a-In–Ga–Zn–O with cation ratio In:Ga:Zn = 1:3:2, Zn atom (bonded to 4 O; 3.27 Å from the defect) at interstitial H (charge -1; as a hydroxyl; nearest metals Ga at 2.4 Å, Zn at 2.6 Å, In at 3.0 Å, Ga at 3.1 Å and Zn at 3.3 Å) by r2SCAN (remark: such values missed their lab check; a learned potential made the glass; metals trap two of the electrons, and in HSE06 such forms are almost never as stable as charge +1; includes a lasting rearrangement of the glass) -> C_Q (e²qQ/h) of ⁶⁷Zn 22.4 MHz, EFG asymmetry parameter η 0.30
net deposition reaction MoCl5 (g) + 13⁄2 SiH2Cl2 (g) -> MoSi2 (s) + 9⁄2 SiCl4 (g) + 13⁄2 H2 (g) by ωB97M-V with measured sublimation enthalpies and rev-vdW-DF2's formation energy of the solid (remark: this method missed its lab check) -> enthalpy of reaction at 298 K -6.87 eV
a-In–Ga–Zn–O with cation ratio In:Ga:Zn = 1:1:2, H atom (neighbours Ga at 1.72 Å (which has 4 O), In at 1.88 Å (5 O); nearest O at 2.46 and 2.47 Å) at interstitial H (charge -1; as H on metal; nearest metals Ga at 1.7 Å, In at 1.9 Å, Zn at 2.7 Å, In at 3.1 Å and Zn at 3.2 Å) by r2SCAN (remark: such values missed their lab check, which had only other elements; a learned potential made the glass; usually not the lowest form at this charge) -> ²H C_Q 0.077 MHz, EFG asymmetry parameter η 0.14
Al-doped HfO2/SiO2 bilayer on the Si(001) substrate, mean line of the regular Si atoms inside the amorphous SiO2 on the channel's lower face in a stack by PBEsol ΔSCF on HSE06 geometries (remark: one small model of the interface; includes this model's interface dipole) -> Si 2p binding energy relative to the Si valence band maximum, calibrated to one measured line 103.29 eV